| formula | symmetry | case | method | remark | result |
|---|---|---|---|---|---|
| tetragonal Ti3MoRu2 | P4/mmm, #123 | - | HSE06 | - | density of states within about 0.2 eV of the Fermi level 0.541 states/eV per atom |
| monoclinic AsPTe3 | Cm, #8 | - | rVV10 | - | energy of formation 0.08 eV per atom |
| Pb3Ge5 | Amm2 | +2.25% biaxial strain in the (010) plane, other dimensions held | r2SCAN | - | computed band gap 0.00 eV |
| orthorhombic Ti6N | Cmmm, #65 | - | r2SCAN | - | volume 15.1 Å³ per atom |
| rhombohedral BSiPN4 | R3, #146 | +4.5% biaxial strain in the (10-10) plane, other dimensions held | optPBE-vdW | - | energy relative to the unstrained cell 68.06 meV/atom; mean in-plane stress, positive in tension 18.66 GPa |
| rhombohedral HgGa4P4Te | R3m, #160 | on the lattice of HgGa4P4Se | r2SCAN | - | mean distance to the nearest neighbour 2.368 Å; mean distance from the Te site to its 4 nearest neighbours 2.720 Å |
| trigonal In2AlAs2Sb | P3m1, #156 | - | PBEsol | - | volume 28.4 Å³ per atom |
| SrCu2GaSn | Imm2 | on the lattice of SrAg2GaSn | PBEsol | - | density of states within about 0.2 eV of the Fermi level 0.536 states/eV per atom |
| cubic LiZrIrSi | F-43m, #216 | - | HSE06 | without LO-TO splitting | top optical phonon 424 cm⁻¹ |
| tetragonal LaFe2Si2 | I4/mmm, #139 | - | r2SCAN | doubtful; without LO-TO splitting | top optical phonon 428 cm⁻¹ |
| C54 titanium digermanide | Fddd, #70 | -2% biaxial strain in the (100) plane | MS-PBEl | - | density of states within about 0.2 eV of the Fermi level 0.325 states/eV per atom; energy relative to the unstrained cell 12.80 meV/atom; mean in-plane stress, positive in tension -6.688 GPa |
| trigonal Ru2NiAl3 | P-3m1, #164 | at 5 GPa | revTPSS | - | density of states within about 0.2 eV of the Fermi level 0.224 states/eV per atom |
| BaCuO2 | Cmmm | - | TM | - | density of states within about 0.4 eV of the Fermi level 0.233 states/eV per atom |
| IrRh5Ni3 | P31m | - | HSE06 | - | net moment 0.33 μB per atom |
| rhombohedral In2Ga3Sb5 | R3m, #160 | - | r2SCAN | - | lattice constant a 4.456 Å; lattice constant c 54.75 Å; density 5.542 g/cm³; mean distance to the nearest neighbour 2.691 Å |
| cubic Cs2RbAsF6 | Fm-3m, #225 | +1.6% uniaxial strain along [110] | PET-MAD-S 1.6 (machine-learned potential) | - | lowest optical phonon at the zone centre (negative if imaginary) -66.62 cm⁻¹ |